1. a free-standing (001) film of 6 cation layers cut from tetragonal (P42/nmc) Hf0.5Zr0.5O2, indexed on a 3.6 × 3.6 × 5.2 Å cell, Hf and Zr in alternate planes, with 1 HF taken up on each face per 26 Å² cell: r2SCAN+rVV10 (remark: not checked against measurements; the film left that phase as it relaxed, and what it became depends on the search; sensitive to the arrangement of H; the k-mesh can miss a band edge) average ionization potential of the two surfaces 7.98 eV, Eea averaged over the two sides 3.41 eV, calculated band gap (counting any surface states) 4.57 eV
2. a free-standing (011) film of 4 cation layers cut from polar orthorhombic (Pca21) HfO2, polar axis c, 1×2 cell, with 1 × (O²⁻ added on the positive face and O²⁻ taken off on the negative face) per 74 Å² cell, faces named by its polarization as cut: r2SCAN+rVV10 (remark: not checked against measurements; the film left that phase as it relaxed, and what it became depends on the search; the k-mesh can miss a band edge) ionisation energy of the positively polarised face 6.62 eV, ionization potential of the negatively polarized surface 5.82 eV, E_vac − E_CBM at the positive polar face 2.63 eV, electron affinity of the negative polar surface 1.82 eV, calculated band gap (counting any surface states) 3.99 eV
3. substrate-free ZrO2 film with a thickness of 12 cation layers, cut parallel to the (001) plane of the polar Pca21 crystal, Ps along c, 1×2 surface mesh, O²⁻ added to and removed from the positive and negative faces respectively, 1 each per 53 Å² cell: one-shot HSE06 on r2SCAN+rVV10 orbitals and geometries (remark: this method missed its lab check; the k-mesh can miss a band edge) ionisation potential from the bulk valence band maximum at the positively polarised face 8.18 eV, ionization energy from the bulk VBM at the negative polar surface 8.41 eV